We ran PBE+SOC on TiNbSi2 in Cmmm, orthorhombic (-1.2% isotropic strain within the (001) plane) and found that its DOS near EF (about ±0.2 eV) is 0.537 states/eV per atom. When Mg6Zn2CN in P4/mmm, tetragonal (-1.6% isotropic strain within the (100) plane) is calculated with r²SCAN, the DOS near EF (about ±0.2 eV) is 0.317 states/eV per atom. We ran r²SCAN+rVV10 on Au2AgGe in Amm2, orthorhombic and found that its DOS near EF (about ±0.2 eV) is 0.332 states/eV per atom. When ordered Zr0.25Ti0.75N in C2/m, monoclinic (+3% equibiaxial strain in (010), other strain components zero) is calculated with PBE, the DOS near EF (about ±0.2 eV) is 0.457 states/eV per atom, the strain energy is 32.09 meV atom⁻¹ and the mean biaxial stress (tension positive) is 15.70 GPa. When HfV in P-6m2 (on the lattice of TiV) is calculated with r²SCAN, the DOS near EF (about ±0.2 eV) is 1.399 states/eV per atom and the Fermi-surface average of vF is 2.824 10⁵ m/s. When Pt2Si3C3Sn2 in P3m1, trigonal (+2.4% isotropic strain within the (11-20) plane) is calculated with rVV10, the DOS near EF (about ±0.2 eV) is 0.304 states/eV per atom, the strain energy is 13.60 meV atom⁻¹ and the mean biaxial stress (tension positive) is 5.753 GPa. We ran PBEsol on TaSiGe in F222 and found that its DOS near EF (about ±0.2 eV) is 0.356 states/eV per atom. When AlB3N2P2 in P3m1, trigonal is calculated with LDA, the DOS near EF (about ±0.2 eV) is 0.158 states/eV per atom. When PdAuSn2 in P-3m1, trigonal (+1.5% [0001] uniaxial strain) is calculated with WC, the DOS near EF (about ±0.2 eV) is 0.374 states/eV per atom and the Fermi-surface average of vF is 8.955 10⁵ m/s. When WTi3Si4 in Pm, monoclinic (-1% [100] uniaxial strain) is calculated with PW91, the DOS near EF (about ±0.2 eV) is 0.566 states/eV per atom. We ran PBE on Ba2TiTaO6 in P4/mmm (at 12 GPa) and found that its DOS near EF (about ±0.2 eV) is 0.190 states/eV per atom. We ran LDA on VMoH in Cm, monoclinic and found that its DOS near EF (about ±0.2 eV) is 0.394 states/eV per atom and its Fermi-surface average of vF is 5.524 10⁵ m/s. We ran optB88-vdW on Zr2S3Se in R3m (on the lattice of Mo2S3Se) and found that its DOS near EF (about ±0.2 eV) is 0.596 states/eV per atom. When B31 NiSi (+2.4% [001] uniaxial strain) is calculated with PW91, the DOS near EF (about ±0.2 eV) is 0.309 states/eV per atom, the strain energy is 2.704 meV atom⁻¹ and the uniaxial stress (tension positive) is 2.666 GPa. We ran PBE on Ti2NbTa2C5 in C2/m, monoclinic (+2.25% isotropic strain within the (100) plane) and found that its DOS near EF (about ±0.2 eV) is 0.343 states/eV per atom, its strain energy is 19.40 meV atom⁻¹ and its mean biaxial stress (tension positive) is 12.78 GPa. We ran rev-vdW-DF2 on TaMoSTe3 in P3m1 (-3.6% uniaxial strain along [1-100], other dimensions held) and found that its DOS near EF (about ±0.2 eV) is 0.612 states/eV per atom, its strain energy is 13.85 meV atom⁻¹ and its uniaxial stress (tension positive) is -5.041 GPa. We ran PBEsol on Nb4BCS2 in P-3m1, trigonal and found that its DOS near EF (about ±0.2 eV) is 0.410 states/eV per atom. We ran LDA on ordered Si0.5Ge0.25Sn0.25 in P-6m2, hexagonal (+2.4% isotropic strain within the (0001) plane) and found that its DOS near EF (about ±0.2 eV) is 0.137 states/eV per atom, its strain energy is 13.38 meV atom⁻¹ and its mean biaxial stress (tension positive) is 3.616 GPa. We ran optB88-vdW on ScV2N2Cl in P-6m2 and found that its DOS near EF (about ±0.2 eV) is 0.752 states/eV per atom. We ran LDA on LiTi3O4 in Cmmm, orthorhombic (pressure: 10 GPa) and found that its DOS near EF (about ±0.2 eV) is 0.409 states/eV per atom. We ran PBE on CSi7 in Amm2, orthorhombic (uniaxial ε_[010] = +1%, ε⊥ = 0) and found that its DOS near EF (about ±0.2 eV) is 0.092 states/eV per atom. We ran r²SCAN on hcp Nb in P63/mmc, hexagonal and found that its DOS near EF (about ±0.2 eV) is 1.306 states/eV per atom. When CrTiCN in P4/mmm, tetragonal is calculated with PBEsol, the DOS near EF (about ±0.2 eV) is 0.726 states/eV per atom, the Fermi-surface average of vF is 2.986 10⁵ m/s, the near-EF spin polarization is 34.51 %, the Hill-averaged shear modulus GH is 176.2 GPa, the Young's modulus (Voigt–Reuss–Hill average) is 432.0 GPa and the elastic constant C11 is 473.7 GPa. When A15 Ta3Au (+1.5% isotropic strain within the (001) plane) is calculated with rSCAN, the DOS near EF (about ±0.2 eV) is 1.352 states/eV per atom. We ran PBEsol on Li2AgAu in Fm-3m, cubic and found that its DOS near EF (about ±0.2 eV) is 0.269 states/eV per atom and its Fermi-surface average of vF is 9.785 10⁵ m/s. We ran PBE on Pd4GeSi3 in Pm and found that its DOS near EF (about ±0.2 eV) is 0.238 states/eV per atom. We ran PBE+D3(BJ) on ordered In0.5Ga0.5As0.5Sb0.5 in R3m, rhombohedral and found that its DOS near EF (about ±0.2 eV) is 0.118 states/eV per atom. When HfNbC2 in P4/mmm, tetragonal (+4.5% equibiaxial strain in (001), other strain components zero) is calculated with PBE, the DOS near EF (about ±0.2 eV) is 0.311 states/eV per atom, the Fermi-surface average of vF is 6.892 10⁵ m/s, the strain energy is 90.42 meV atom⁻¹ and the mean biaxial stress (tension positive) is 24.04 GPa. When Ti3Zn in Pmm2, orthorhombic (+1.5% isotropic strain within the (001) plane) is calculated with LDA (VWN), the DOS near EF (about ±0.2 eV) is 1.075 states/eV per atom and the Fermi-surface average of vF is 1.479 10⁵ m/s. When LiMg2 in P-3m1, trigonal (+2.25% [11-20] uniaxial strain) is calculated with r²SCAN, the DOS near EF (about ±0.2 eV) is 0.382 states/eV per atom. We ran LDA on Mg2AgPt in Fm-3m, cubic (pressure: 8 GPa) and found that its DOS near EF (about ±0.2 eV) is 0.294 states/eV per atom. When CoNi2Si6 in Immm is calculated with PBEsol, the DOS near EF (about ±0.2 eV) is 0.149 states/eV per atom.